{"formula": "La2RhAl4Ge2", "sg": "I4/mmm", "case": "(100) surface, 4.3 Å film", "xc": "r²SCAN", "work function φ [eV]": 3.6}
{"formula": "orthorhombic ordered Hf₀.₅Ti₁.₅Ga(010) surface", "sg": "Pmc2₁", "case": "8.3 Å slab", "xc": "MS-B86bl", "work function φ [eV]": 4.1}
{"formula": "Y2Ni2Sn", "case": "(100) film, about 7 Å thick (on the ordered crystal's own axes), with Cu for the outermost Ni", "xc": "r²SCAN", "remark": "doubtful", "work function φ [eV]": 3.1}
{"formula": "monoclinic CrPd₂Au₆(001) surface", "sg": "C2/m", "case": "18.2 Å slab", "xc": "r²SCAN", "remark": "not the ground state", "work function φ [eV]": 5.1}
{"formula": "SnSbTe3", "sg": "P21/m", "case": "sheet, 1 layer", "xc": "LDA", "work function φ [eV]": 5.1}
{"formula": "TiCo3", "sg": "I4/mmm", "case": "(100) surface, 7.1 Å film", "xc": "TASK", "remark": "doubtful", "work function φ [eV]": 3.7}
{"formula": "WReSeS₃", "case": "2D sheet", "xc": "optB88-vdW", "remark": "doubtful", "work function φ [eV]": 4.4}
{"formula": "trigonal BaLaNi₂As₂(112̄0) surface", "sg": "P3̄m1", "case": "4.1 Å slab", "xc": "HSE06", "work function φ [eV]": 3.4}
{"formula": "tetragonal Pd₄Cu₅(110) surface", "sg": "I4/mmm", "case": "17.0 Å slab", "xc": "BEEF-vdW", "work function φ [eV]": 5.0}
{"formula": "trigonal Sr₂RhGa₆(101̄0) surface", "sg": "P3̄m1", "case": "20.8 Å slab", "xc": "PBEsol", "work function φ [eV]": 2.7}
{"formula": "tetragonal Hf₂CuIn(100) surface", "sg": "I4/mmm", "case": "11.0 Å slab", "xc": "r²SCAN", "work function φ [eV]": 4.1}
{"formula": "orthorhombic Mg₅In₆Ga(001) surface", "sg": "Immm", "case": "6.7 Å slab", "xc": "r²SCAN", "work function φ [eV]": 4.0}